Computed values

* HfWO5 (space group I4mm): DFT-PBE calculated density 5.351 g/cc, average nearest-neighbor distance ⟨dNN⟩ 1.875 Å, cell parameter a 5.321 Å, lattice parameter c 9.695 Å, ⟨d⟩ from the Hf site to its 5 NNs 2.024 Å
* AlB2P3 (space group Fmm2): rev-vdW-DF2 calculated density 2.038 g/cc, average nearest-neighbor distance ⟨dNN⟩ 1.923 Å, cell parameter a 3.397 Å, lattice parameter c 18.24 Å, mean first-shell distance at the P site 1.894 Å